Formula; Symmetry; Theory; Theoretical band gap [eV]
ScMnAu4; P4/mmm; r2SCAN; 0.00
NbRb₅O₄F₂; Amm2, no. 38; HSE06; 5.19
NpSc₂Li₂S₆; C2/m, no. 12; HSE06; 2.80
Fe₄OF₇; Cm, no. 8; HSE06; 1.86
AlRu₂Si; Fm-3m, no. 225; r2SCAN; 0.00
LiSr3TcO6; R-3c; HSE06; 1.62
OsTl₂Cl₄F₂; C2/m, no. 12; HSE06; 2.07
Fe₄Ba₂AsP₃; Amm2, no. 38; r2SCAN; 0.00